DFT results

Compound	Case	Theory	Remark	Energy of the final state relative to the neutral site alone and HF in the gas [eV]
regular Hf-O bond near the o-Hf0.5Zr0.5O2(100)/a-SiO2 interface	0.2 Å into the orthorhombic Hf0.5Zr0.5O2 from interface 1, total charge 0, reaction: among the atoms of Hf-O + HF, a step that breaks Zr-O, Hf-O, Hf-O, Hf-O, Si-O and F-H and forms Zr-O, Hf-O, Hf-O, Si-F and O-H	RPBE	one path at one site in one model; an end point may not be fully relaxed; the path dips below its end; not checked against measurements	-0.42